Computed values

PBE run on L12 Zn₃Ti(111) slab in Pm3̄m, cubic, t_film = 6.7 Å finished: work function = 3.9 eV
PBE run on Ti₄O₅(100) slab in I4/m, tetragonal, t_film = 13.3 Å finished: work function = 2.6 eV